First-principles data

Within DFT (PBEsol), tetragonal RuCoW8Ta10 [I4/mmm] is found to have a D(E) averaged from about 0.4 eV below to about 0.4 eV above E_F of 0.642 states/eV per atom, a G_H of 89.60 GPa, an E_VRH of 241.4 GPa, a highest Gamma-point phonon wavenumber of the calculated cell of 218.2 cm⁻¹, a formation energy referenced to the P4/mmm phases of Ta5W4Ru and Ta5W4Co of 6.429 meV per atom and a polycrystalline Poisson's ratio ν (Hill average) of 0.347.
Within HISS+SOC, orthorhombic SnTiPb2O6 [Pmm2] is found to have a theoretical E_g of 3.92 eV.
trigonal RuLaSbO6 [P312] was studied in N12 (remark: doubtful: it includes the strain energy of another functional's geometry), where its formation enthalpy equals -1.90 eV/atom.
Within DFT (r2SCAN), orthorhombic Ti2SrBaO6 [Imm2] is found to have a formation energy referenced to the Amm2 phases of BaTiO3 and SrTiO3 of 10.10 meV per atom.
The (101) surface of Nb4NiP [P4/mcc] (7.7 Å film) was studied in PET-OMat-S (machine-learned potential), where its surface energy γ equals 2.14 J/m².
Neutral V_Ca in tetragonal GaCu4Ca2Si3 [P-4m2] (30-atom cell, from the pure elements) was studied in DFT (LDA) (remark: doubtful: it includes the strain energy of another functional's geometry), where its energy of formation equals 3.98 eV.
Neutral V_P in trigonal CaBaLi2P2 [P-3m1] (54-atom cell, from the pure elements) was studied in DFT (PBEsol), where its energy of formation equals 3.61 eV.
Within DFT (PBEsol), tetragonal AlAu2 (001) [I4_1/amd] (17.1 Å film) is found to have a D(E) averaged from about 0.2 eV below to about 0.2 eV above E_F of 0.287 states/eV per atom.
Within r2SCAN+rVV10, a neutral vanadium self-interstitial in monoclinic V2Mo2Se7Te [Cm] (24-atom cell) (remark: doubtful: the cells may differ in a second way, such as a distortion that only some of them made, so their differences needn't come from the stated change) is found to have a D(E) averaged from about 0.4 eV below to about 0.4 eV above E_F of 0.564 states/eV per atom, a DOS spin polarization near E_F of 19.71 %, a net magnetic moment of the simulation cell (spin only) of 7.673 μ_B and a maximum spin magnetic moment on a single atom of 2.492 μ_B.
RhPtGe [F-43m] was studied in hybrid DFT (HSE06), where its D(E) averaged from about 0.4 eV below to about 0.4 eV above E_F equals 0.310 states/eV per atom.
Within PET-OMat-S (machine-learned potential), neutral V_Y in tetragonal SnAu4Y [P4/mmm] (24-atom cell, from the pure elements) is found to have an energy of formation of 3.58 eV.
Within HSE12s, neutral V_Cu in cubic ZnCuNiZr [F-43m] (32-atom cell) is found to have a D(E) averaged from about 0.4 eV below to about 0.4 eV above E_F of 0.613 states/eV per atom.